DFT results

DD-r²SCAN run on polar orthorhombic hafnium oxide [Pca21], hydrogen in an interstitial position, N↑ − N↓ equivalent to 0 μB at q = +1 and 1 μB at q = 0 (remark: one charge is never the lowest (negative U)) finished: ΔQ (+1/0) = 2.73 amu^½ Å, peak atomic displacement for the +1/0 charge-state pair = 0.47 angstrom